formula  space group  case  functional  Poisson's ratio from the Hill-averaged bulk and shear moduli  aggregate compressional wave velocity V_P [km s⁻¹]  aggregate shear-wave velocity V_S [km s⁻¹]  elastic Debye temperature θ_D [K]
ordered KCd0.5Zn0.5F3  Fm-3m  in the Rb2CdZnF6 lattice  optB88-vdW  0.299  5.222  2.797  369.9